Computed values

Formula & Space group & Case & Functional & Remark & Highest phonon wavenumber at q = 0 (without LO–TO splitting) [1/cm] & expt. \\
\hline
AlGaInP$_{3}$ & P3m1 & - & PET-MAD-S 1.6 (machine-learned potential) & without LO-TO splitting & 437 & - \\
InSe & Pnnm & fixed InS cell & WC & without LO-TO splitting & 249 & unstrained InSe (γ (3R), R3m): highest zone-centre phonon = 225 cm⁻¹ (single crystal, A1 nonpolar mode, Raman scattering) \\
O$_{4}$SiSn & P6$_{3}$mc & - & MACE-MPA-0+D3(BJ) (machine-learned potential) & without LO-TO splitting & 1097 & - \\
S$_{2}$Ti & P$\bar{3}$m1 & - & PBE+D3(BJ) & without LO-TO splitting & 383 & - \\